First-principles data

[r²SCAN] PtZnPb2O6 (space group R3), R3 order with 40% unlike pairs: calculated band-gap energy = 1.12 eV
[PBE0] LiNbO3-type ZnGeO3 (space group R3c): calculated minimum direct band gap = 4.328 eV, median of the optical transition energies = 12.67 eV
[CHGNet 0.3.0 (machine-learned potential)] tetragonal Co9ZnGa2 (space group P4/mmm, tetragonal), ε_biax = -3% in the (001) plane: strain energy E_s = 8.700 meV/atom, average of the two in-plane principal stresses (tension taken as positive) = -4.462 GPa
[HSE06@PBE] tetragonal K6ZnCdH10 (space group I-42m, tetragonal), ε_biax = +1% in the (001) plane: calculated minimum direct band gap = 4.712 eV
[PET-MAD-S 1.6 (machine-learned potential)] HfZr4N5 (space group I4/mmm), -1.2% biaxial strain in the (001) plane: strain energy E_s = 6.056 meV/atom, average of the two in-plane principal stresses (tension taken as positive) = -6.920 GPa
[MACE-MPA-0 (machine-learned potential)] trigonal Ni2AuCuIn2 (space group P3m1, trigonal) (remark: without LO-TO splitting): highest-frequency Γ mode without LO–TO splitting = 174 1/cm
[GGA-PBEsol] tetragonal Fe2Co4AlIn (space group P4/nmm, tetragonal): net spin moment = 1.25 μB per atom
[B3PW91] MgAl2GeO6 (space group P-3m1), on the lattice of MgAl2SnO6: calculated minimum direct band gap = 0.779 eV